Computed values

## diffusion of O along the (10-12)[1-210] symmetric tilt GB in hcp Ru
RPBE results
remark: the same calculation in r2SCAN missed its lab check
excess energy of O on a substitutional site over the most favorable O configuration there: 0.38 eV
relative stability of the O interstitial (energy above the lowest-energy O state there): 0.00 eV

## intergranular diffusion of O along the Σ9 (221)[1-10] symmetric tilt boundary in fcc Rh
RPBE results
remark: the same calculation in r2SCAN missed its lab check
excess energy of O on a substitutional site over the most favorable O configuration there: 0.36 eV
relative stability of the O interstitial (energy above the lowest-energy O state there): 0.00 eV

## transgranular (lattice) diffusion of O in fcc Al
RPBE results
remark: the same calculation in r2SCAN missed its lab check
excess energy of O on a substitutional site over the most favorable O configuration there: 0.50 eV
relative stability of the O interstitial (energy above the lowest-energy O state there): 0.00 eV

## O diffusion along the coincidence interface of Mo(110) with Ta-terminated WC-type TaN(0001), matched at 15:14 surface cells, rotated by 0.4°, TaN strained by 1.4% and -0.7%
RPBE results
remark: the same calculation in r2SCAN missed its lab check; an idealized interface
excess energy of O on a substitutional site over the most favorable O configuration there: 1.39 eV
relative stability of the O interstitial (energy above the lowest-energy O state there): 0.00 eV

## O diffusion along the Σ3 (111)[1-10] symmetric tilt grain boundary in fcc Cu
r²SCAN results
remark: this method missed its lab check
excess energy of O on a substitutional site over the most favorable O configuration there: 0.36 eV
relative stability of the O interstitial (energy above the lowest-energy O state there): 0.00 eV